Computed values

tetragonal α-cristobalite SiO$_2$(101) slab covered by 2.4 OSi(CH3)3 and 2.4 OH per nm², etch step (*O)Si(CH3)3 + COF2(g) → (*O)SiF(CH3)2 + CH3(COF)(g) (COF2 replacing CH3), 1.63 nm² cell by r²SCAN+rVV10 => new Si–F bond length in the product 1.60 angstrom
Si(100)-(2×1), with one Cl on each dimer atom, etch step (*Si)2(*SiCl)SiCl + HF(g) → (*Si)2SiClF + *SiHCl (HF breaking the Si-Si dimer bond), 1.18 nm² cell by r²SCAN+rVV10 => new Si-F bond length in the product 1.60 angstrom, new Si-H bond length in the product 1.50 angstrom